Simulation summary

According to PBEsol ΔSCF on r²SCAN+rVV10 geometries, a surface Ru atom (bonded to H and 9 Ru; level with the adsorbate-free surface's top heavy atom) beside intact adsorbed Zr(NEtMe)4 on pristine ruthenium (0001) substrate (areal coverage of 0.63 per square nanometer) (remark: its lab check passed, but had no case like this) has a Ru 3d5/2 core-level binding energy (CLBE, Fermi-level reference, aligned to one measured peak) of 279.71 eV and a Ru 3d5/2 chemical shift referenced to the substrate's own Ru 3d5/2 line of -0.28 eV.